Computed values

1. gaseous Nb(O)H3⁺, doublet, rearranged, cation of: trihydridooxoniobium: ωB97X-D3(BJ) min. Hirshfeld spin on one H atom 0.02, highest H Hirshfeld spin population 0.04